Simulation summary

decomposition of surface-bound SiH₂Cl₂ to surface-bound SiHCl₂ and H on Si-terminated PtSi(011) (b < a < c) bearing an F precoverage of 5.1 per nm², simulation cell of 1.58 nm² in the surface plane by harmonic transition-state theory on RPBE//rev-vdW-DF2 (remark: any barrier to entering the layer is left out) => decadic logarithm of the reactive sticking coefficient at 300 °C in the absence of blocking by the layer -14.6
reaction Ir(MeCp)(cod)* → Ir(MeCp)* + cod* on Ir(111) precovered with 5.6 NH per nm², 1.61 nm² cell, cod: 1,5-cyclooctadiene by harmonic transition-state theory on RPBE//rev-vdW-DF2 (remark: the layer has a lower arrangement that the search missed; the search may have missed a lower arrangement of the layer; the path may rise further; only an estimate, as no saddle converged; may be too fast, as any rise to the separated fragments isn't counted) => decadic logarithm of the reactive sticking coefficient at 300 °C in the absence of blocking by the layer -29.7